Computed values

Compound, Symmetry, System, Theory, Result, lab value
C6H2Cl2O4, P21/c, (001) plane strained biaxially by +2%, HSE06+D3, calculated E_g (direct) 2.094 eV; strain energy 0.397 meV per atom; mean in-plane normal stress in the tension-positive convention 0.383 GPa, -
β-BeO, -, -1% [100] uniaxial strain, GLLB-SC, calculated E_g (direct) 11.07 eV, unstrained BeO (P63mc): band gap = 10.6 eV
VS2H, R3m, -, LDA (VWN), calculated E_g (direct) 1.998 eV, -
zircon-type VBiO4, -, -, HSEsol, calculated E_g (direct) 3.804 eV, -
CdK4Cl6, R-3c, (0001) plane strained biaxially by +1.5%, HSE06, calculated E_g (direct) 5.536 eV; strain energy 0.986 meV per atom; mean in-plane normal stress in the tension-positive convention 0.465 GPa, -
ordered CdS0.5Se0.5, P3m1, "[11-20], [1-100] shear strain component = +1.12%", HSE06@PBE, calculated E_g (direct) 1.483 eV, -
C17H22B10, P-1, at 1 GPa, DD-RSH-CAM, calculated E_g (direct) 3.698 eV, -
HfGe2SiO8, Cmmm, -, HSE06@PBE, calculated E_g (direct) 4.228 eV, -
TeAsI, P3m1, -, GW (G₀W₀@r2SCAN), calculated E_g (direct) 1.621 eV, -
RbBe4As3, P4/mmm, -, PBEsol+D3(BJ), calculated E_g (direct) 0.944 eV, -
NaHg2GaS4, I-42m, -, N12-SX, calculated E_g (direct) 1.794 eV, -
C22H18B2, P21/c, -, HSE06+D3, calculated E_g (direct) 3.034 eV; direction-averaged hole mass m_h (harmonic mean) 3.173 m_e, -
Zr3SnPb2O9, Cmmm, -, HSE06, calculated E_g (direct) 3.175 eV; median energy of optical transitions 6.832 eV, -
CaSr5O6, C2/m, -, DD-RSH-CAM, calculated E_g (direct) 6.390 eV, -
Ga4Al2AsSb5, C2, -, PBEsol, calculated E_g (direct) 0.435 eV, -
TaY3O7, Cmcm, "[001], [100] shear strain component = +2.25%", GW (G₀W₀@r2SCAN), calculated E_g (direct) 5.617 eV, -